V_O–2H complex near the interface of a-HfO₂ on a-In₃GaZn₂O₈, depth in a-In₃GaZn₂O₈ = 0.5 Å, relative to interface 1 | r2SCAN (remark: one site in one model; a lower structure may be missing; not checked against measurements) | binding energy (positive if bound) relative to 2 separate atoms of interstitial H 6.3 Å into the amorphous In3GaZn2O8 (Fermi level at mid-gap of amorphous In3GaZn2O8) -1.26 eV